Calculated properties

## the reaction HCOOH* → HCO* + OH* on Ir(211) precovered with 1.6 (Cp) per nm², 1.82 nm² cell
r²SCAN+rVV10//rev-vdW-DF2 results
remark: the same calculation in rev-vdW-DF2 missed its lab check on clean surfaces' barriers
energy barrier for the surface reaction from the adsorbed initial state: 0.40 eV
activation energy of the reverse reaction from the separately adsorbed products: 1.33 eV

## amorphous ternary oxide containing gallium and zinc in a mole ratio of 1 to 2, O atom (neighbours Zn at 1.91 Å (which has 4 O), Zn at 1.93 Å (4 O), Zn at 2.02 Å (4 O), Zn at 2.03 Å (4 O)), pristine structure from quench run 7, 1 eV line broadening, absolute energy scale set by the measured peak of ZnO
r²SCAN with half a core hole results
remark: such values missed their lab check; a learned potential made the glass
rising-edge energy at 0.25 Mb in the O K-edge absorption spectrum: 532.22 eV
O K-edge XAS intensity-weighted average energy (IWAE, 528–548 eV): 539.01 eV
photon energy of the 1st of 3 absorption maxima at the oxygen K edge: 536.8 eV
energy of the 2nd of 3 peaks in the O K-edge XANES: 544.4 eV
position of the 3rd of 3 oxygen K-edge X-ray absorption peaks: 546.6 eV

## nitrided SiO2 film on a 4H-SiC(11-20) substrate, Si atom (bonded to 1 H at 1.74 Å and 4 C at 1.89 to 1.97 Å; bonded to the added H; 3.7 Å into the 4H-SiC from the interface) at interstitial H (charge -1; 3.7 Å into the 4H-SiC from the interface) in a stack
HSE06 ΔSCF results
remark: atoms' shifts narrowly missed their lab check; one small model of the interface; the frozen core made Si's shifts 12% too large in test molecules
XPS binding-energy shift of Si 2p from the same atom's defect-free value: -0.64 eV

## zinc-blende gallium antimonide, complex formed by a Si-on-Sb substitution and a missing Sb atom, lowest-energy configuration for each charge state
DD-r²SCAN results
remark: not checked against measurements
lowest principal elastic dipole moment at charge 0 (positive sign: defect expands the lattice): -17.6 eV
second-largest principal component of the elastic dipole tensor for charge state 0 (positive if the defect expands the lattice): -6.8 eV
largest principal value of the elastic dipole tensor in charge state 0 (positive for lattice expansion): -5.3 eV

## Zn3MgSe4 (space group #215), Cu-on-Mg substitution, ordered alloy
HSE06 results
closest copper–selenium distance, charge state +1: 2.38 Å
Cu off-site displacement, q = +1: 0.12 Å
closest copper–selenium distance, charge state 0: 2.42 Å
Cu off-site displacement, q = 0: 0.01 Å
closest copper–selenium distance, charge state -1: 2.43 Å
Cu off-site displacement, q = -1: 0.00 Å

## CH3NCCH adsorbed on the Al/Cu-terminated (101) surface of θ-CuAl2
RPBE//rev-vdW-DF2 results
remark: the same calculation in rev-vdW-DF2 missed its lab check
ΔE_form with CH4, NH3 and H2 gases as the energy reference: 5.18 eV

## Ni(CH2CHCH2)(CH2CCH2) adsorbed on Ni-terminated δ-Ni2Si(100) (axes b < a < c) precovered with 8.6 SiCl per nm², 1.05 nm² cell
r²SCAN+rVV10//rev-vdW-DF2 results
remark: the same calculation in rev-vdW-DF2 missed its lab check on clean surfaces; the surface itself rearranges; the layer rearranges into a lower form than its reference; an adsorbed state may be short-lived
E_form (ref. Ni(s), CH4(g), H2(g)): 9.06 eV

## reactant complex of the gas-phase abstraction Ir(cod)Cp + CH3 → Ir(cyclo[CH2CH2CHCHCH2CHCHCH])Cp + CH4, doublet; cod: 1,5-cyclooctadiene
PBE0-D3(BJ)//ωB97X-D3(BJ) results
remark: not checked against measurements
relative enthalpy at 298 K (vs. separated reactants): -7.2 kJ mol⁻¹